formula & symmetry & case & method & remark & result \\
\hline
MnHfSb$_2$ (manganese hafnium antimonide) & P$\bar{3}$m1 & - & BLYP & - & DOS within ~0.2 eV of E$_F$ 0.658 states/eV per atom; average band velocity magnitude at E$_F$ 3.815 10⁵ m/s; spin polarization near E$_F$ 1.71 %; largest local magnetic moment (spin contribution) 3.281 Bohr magnetons \\
FeRh$_2$Ge (iron rhodium germanide) & - & (100)-cut slab, about 8 Å thick (on the ordered crystal's own axes), with Mn for the outermost Fe & DFT (r2SCAN) & - & DOS within ~0.2 eV of E$_F$ 0.662 states/eV per atom; spin polarization near E$_F$ -18.80 %; largest local magnetic moment (spin contribution) 4.340 Bohr magnetons \\
intermetallic BaAgSn & P4/nmm & (100) slab, 9.7 Å film & DFT (r2SCAN) & - & DOS within ~0.2 eV of E$_F$ 0.687 states/eV per atom \\
intermetallic UPb$_2$ & Cmmm & - & DFT-PBEsol & - & DOS within ~0.2 eV of E$_F$ 2.192 states/eV per atom; spin polarization near E$_F$ 69.44 %; largest local magnetic moment (spin contribution) 2.393 Bohr magnetons \\
Sc4HfAl2 & R-3m & (10-11) surface, 4.1 Å film & DFT (r2SCAN) & - & DOS within ~0.2 eV of E$_F$ 1.768 states/eV per atom \\
intermetallic MoIr$_3$Al$_2$ & P4/mmm & (101) slab, 13.8 Å film & hybrid DFT (HSE06) & - & DOS within ~0.2 eV of E$_F$ 0.218 states/eV per atom \\
C2 N2 Ta1 Ti3 & R$\bar{3}$m & (11$\bar{2}$0) slab, 7.6 Å film & DFT (r2SCAN) & - & DOS within ~0.2 eV of E$_F$ 0.394 states/eV per atom \\
Cu3Sn & - & (001) film, about 10 Å thick & optB88-vdW & - & DOS within ~0.2 eV of E$_F$ 0.365 states/eV per atom \\
Zn7Al & I4/mmm & - & HISS & - & DOS within ~0.2 eV of E$_F$ 0.243 states/eV per atom \\
intermetallic AgCuAl$_4$ & P3m1 & - & r2SCAN+rVV10 & doubtful & DOS within ~0.2 eV of E$_F$ 0.330 states/eV per atom \\
intermetallic TiIrPdCu & F$\bar{4}$3m & (110) slab, 8.5 Å film & hybrid DFT (HSE06) & - & DOS within ~0.2 eV of E$_F$ 0.347 states/eV per atom \\
TiF (titanium monofluoride) & R$\bar{3}$m & 2D sheet, 2 layers & DFT (r2SCAN) & - & DOS within ~0.2 eV of E$_F$ 0.326 states/eV per atom \\
intermetallic Ta$_3$Pd & Cmmm & (100) slab, 8.6 Å film & hybrid DFT (HSE06) & - & DOS within ~0.2 eV of E$_F$ 0.743 states/eV per atom \\
Co$_2$GaGe (cobalt gallium germanide) & Fm$\bar{3}$m & (110) slab, 8.1 Å film & HSE12s & - & DOS within ~0.2 eV of E$_F$ 0.136 states/eV per atom; spin polarization near E$_F$ 65.25 %; largest local magnetic moment (spin contribution) 1.947 Bohr magnetons \\
intermetallic CaYPt$_2$ & P4/mmm & - & r2SCAN+SOC & - & DOS within ~0.2 eV of E$_F$ 0.406 states/eV per atom; average band velocity magnitude at E$_F$ 7.692 10⁵ m/s \\
Pd6SnSb2 & P-62m & (10-10) surface, 12.9 Å film & WC & - & DOS within ~0.2 eV of E$_F$ 0.392 states/eV per atom \\